Simulation summary

formula & case & method & remark & result \\
\hline
bond scission of adsorbed NBN that gives BN* and N* on rhodium (111) & - & optB88-vdW//rev-vdW-DF2 & the same calculation in rev-vdW-DF2 missed its lab check & activation barrier relative to the adsorbed reactant 1.07 eV \\
reaction RuCp(CO)* → Ru(CO)* + (Cp)* on Ru(10-15) & - & r2SCAN+rVV10//rev-vdW-DF2 & the same calculation in rev-vdW-DF2 missed its lab check & activation barrier relative to the adsorbed reactant 0.88 eV \\
bond scission of adsorbed SiBr$_{3}$CH$_{3}$ that gives SiBr$_{2}$CH$_{3}$* and Br* on molybdenum (110) & - & rev-vdW-DF2 & this method missed its lab check; further bonds break past the saddle & activation barrier relative to the adsorbed reactant 0.01 eV; E$_{TS}$ relative to the gas-phase reactant -1.01 eV \\
dissociation of BOC(CH$_{3}$)(CHC(CH$_{3}$)(O))* into acac* and B* on Ni(111) & acac: acetylacetonate & r2SCAN+rVV10//rev-vdW-DF2 & the same calculation in rev-vdW-DF2 missed its lab check & activation barrier relative to the adsorbed reactant 1.66 eV \\